Computed values

rhombohedral perovskite lanthanum aluminate, Sr_La defect, charge -1, atom: O with 2 Al at 1.89 Å, 1 Sr at 2.58 Å and 3 La at 2.66 to 2.78 Å, 2.6 Å from the defect by HSE06 ΔSCF on r²SCAN geometries (remark: such values missed their lab check) => O 1s core-level shift relative to the perfect crystal -0.24 eV
a-InGaZnO (In:Ga:Zn = 2:1:3), O atom (bonded to 1 In and 2 Zn; 3.32 Å from the defect) at an O vacancy (charge 0; the missing O was bonded to 1 Ga and 2 Zn; nearest metals Ga at 1.4 Å, Zn at 1.5 Å, Zn at 2.1 Å, Zn at 3.1 Å and In at 3.5 Å) by DFT-r2SCAN (remark: not checked against measurements; a learned potential made the glass; with the core hole its sign may differ) => O 1s binding energy shift in the initial-state approximation, relative to the O mean in the pristine film -0.72 eV, initial-state oxygen 1s core-electron binding energy minus that of the same atom without the defect -0.05 eV
F/SiO2(0001) (α-quartz, F coverage 9.7 nm⁻²), etch step (*O)SiF3 + ClF3(g) → *OClF2 + SiF4(g) (ClF3 breaking the last Si-O back bond; once the site has reacted with 1 HF), 1.44 nm² supercell by r²SCAN+rVV10 (remark: the saddle covers only a later part of the step; charges from the smooth valence density) => atoms-in-molecules charge on the reacting oxygen atom in the transition structure -1.31 e, atoms-in-molecules charge on the reacting silicon atom in the transition structure 3.29 e, atoms-in-molecules charge on the reacting chlorine atom in the transition structure 1.27 e, atoms-in-molecules charge on the reacting fluorine atom in the transition structure -0.78 e
Zn at an Ni site in a-Ni50Zr50, site average by DFT-r2SCAN (remark: not checked against measurements; a learned potential made the glass; only 1 site gave a value; sites were chosen for an easy hop of the host's atom) => impurity–vacancy binding energy with a neighboring V_Ni (positive values mean attraction) -0.01 eV, Em into a neighbouring V_Ni 0.54 eV